Computed values

Task: estimate the Boltzmann transport with scattering in proportion to the density of states (r2SCAN's bands fitted to HSE06's, with spin-orbit coupling) result for the sodium copper hydride NaCuH2 (I-42d) (temperature: 600, bands: hse06, doping: 21).
Answer: Seebeck coefficient with 10²¹ electrons per cm³ at 600 K, with scattering in proportion to the density of states -54 μV/K and Seebeck coefficient with 10²¹ holes per cm³ at 600 K, with scattering in proportion to the density of states 28 μV/K

Task: estimate the scattering in proportion to the density of states in r2SCAN with spin-orbit coupling result for BaPtH6 (R-3m) (temperature: 600, doping: 21).
Answer: Seebeck coefficient with 10²¹ electrons per cm³ at 600 K, with scattering in proportion to the density of states -34 μV/K and Seebeck coefficient with 10²¹ holes per cm³ at 600 K, with scattering in proportion to the density of states 42 μV/K

Task: estimate the Boltzmann transport with scattering in proportion to the density of states (r2SCAN's bands fitted to HSE06's, with spin-orbit coupling) result for the calcium aluminum vanadium oxide Ca2AlVO6 (P2_1/c) (temperature: 600, bands: hse06, doping: 21).
Answer: Seebeck coefficient with 10²¹ electrons per cm³ at 600 K, with scattering in proportion to the density of states -146 μV/K and Seebeck coefficient with 10²¹ holes per cm³ at 600 K, with scattering in proportion to the density of states 226 μV/K

Task: estimate the scattering in proportion to the density of states in r2SCAN with spin-orbit coupling result for antifluorite K2PdCl6 (temperature: 600, doping: 21).
Answer: Seebeck coefficient with 10²¹ electrons per cm³ at 600 K, with scattering in proportion to the density of states -27 μV/K and Seebeck coefficient with 10²¹ holes per cm³ at 600 K, with scattering in proportion to the density of states 166 μV/K

Q: What does scattering in proportion to the density of states in r2SCAN with spin-orbit coupling give for the cesium potassium arsenide CsK2As (Fm-3m) (temperature: 600, doping: 21)?
A: The Seebeck coefficient with 10²¹ electrons per cm³ at 600 K, with scattering in proportion to the density of states is -24 μV/K and the Seebeck coefficient with 10²¹ holes per cm³ at 600 K, with scattering in proportion to the density of states is 146 μV/K.

Task: estimate the scattering in proportion to the density of states in r2SCAN with spin-orbit coupling result for the potassium lithium titanium selenide KLi3TiSe4 (P-43m) (temperature: 600, doping: 21).
Answer: Seebeck coefficient with 10²¹ electrons per cm³ at 600 K, with scattering in proportion to the density of states -134 μV/K and Seebeck coefficient with 10²¹ holes per cm³ at 600 K, with scattering in proportion to the density of states 149 μV/K

Q: What does scattering in proportion to the density of states in r2SCAN give for the lithium copper titanium selenide Li3CuTiSe4 (P-42m) (temperature: 600, doping: 21)?
A: The Seebeck coefficient with 10²¹ electrons per cm³ at 600 K, with scattering in proportion to the density of states is -9 μV/K and the Seebeck coefficient with 10²¹ holes per cm³ at 600 K, with scattering in proportion to the density of states is 105 μV/K.

Task: estimate the scattering in proportion to the density of states in r2SCAN with spin-orbit coupling result for NiHfS2 (P63mc) (temperature: 600, doping: 21).
Answer: Seebeck coefficient with 10²¹ electrons per cm³ at 600 K, with scattering in proportion to the density of states -110 μV/K and Seebeck coefficient with 10²¹ holes per cm³ at 600 K, with scattering in proportion to the density of states -20 μV/K

Task: estimate the Boltzmann transport with scattering in proportion to the density of states (r2SCAN's bands fitted to HSE06's, with spin-orbit coupling) result for the strontium aluminum niobium oxide Sr2AlNbO6 (Fm-3m) (temperature: 600, bands: hse06, doping: 21).
Answer: Seebeck coefficient with 10²¹ electrons per cm³ at 600 K, with scattering in proportion to the density of states -98 μV/K and Seebeck coefficient with 10²¹ holes per cm³ at 600 K, with scattering in proportion to the density of states 181 μV/K

Q: What does scattering in proportion to the density of states in r2SCAN with spin-orbit coupling give for RbNbBr6 (I-4) (temperature: 600, doping: 21)?
A: The Seebeck coefficient with 10²¹ electrons per cm³ at 600 K, with scattering in proportion to the density of states is -140 μV/K and the Seebeck coefficient with 10²¹ holes per cm³ at 600 K, with scattering in proportion to the density of states is 118 μV/K.